DFT results

At the PBEsol ΔSCF on HSE06 geometries level, a Si atom (bonded to 1 H at 1.71 Å and 3 C at 1.83 to 1.85 Å; bonded to the added H; 0.9 Å into the 4H-SiC from the interface at the Si face (0001) of 4H-SiC) at an O vacancy with added H (charge +1; 0.8 Å into the amorphous SiO2 from the interface at the Si face (0001) of 4H-SiC) in a stack of nitrogen-containing SiO2 on the ±(0001) surfaces of 4H-SiC (remark: atoms' shifts narrowly missed their lab check; one small model of the interface; a lower structure may be missing; the frozen core made Si's shifts 12% too large in test molecules) shows a Si 2p core-level shift relative to the mean binding energy inside defect-free 4H-SiC of 1.06 eV, an initial-state part of ΔEB(Si 2p) w.r.t. the mean EB of interior sites in 4H-SiC with the defect absent of 1.05 eV and a screening contribution to the Si 2p binding-energy shift, referenced to the average peak position inside the 4H-SiC without the defect of 0.01 eV.